With r2SCAN, we obtain for CoCuGe₂Hf₂ (#156) a density of states within about 0.2 eV of the Fermi level of 0.231 states/eV per atom. Calculations on a film, in (100) orientation, of Sb₃Sc₂Y (about 8 Å thick ({110} on the underlying cubic axes)) with PBEsol yield a density of states within about 0.2 eV of the Fermi level of 0.318 states/eV per atom. Calculations on the CrFeSiV (110) surface (#216) (4.0 Å film) with r2SCAN (remark: doubtful) yield a density of states within about 0.2 eV of the Fermi level of 0.335 states/eV per atom, a spin polarisation near the Fermi level of 35.98 % and a largest spin moment on one atom of 3.089 μB. With HSE06, we obtain for the CuFePt (100) surface (#44) (4.0 Å film) a density of states within about 0.2 eV of the Fermi level of 0.284 states/eV per atom and a spin polarisation near the Fermi level of -25.90 %.